[HSE06 hybrid DFT] monoclinic HfO2 in P2_1/c, monoclinic, Mg_Hf, net spin 2 μB at charge +2 and 1 μB at charge +1 (remark: the same atoms are lower as another defect): generalized coordinate change ΔQ, charge states +2/+1 = 3.23 amu^½ Å, largest shift in atomic position between the relaxed +2 and +1 charge states = 0.14 Å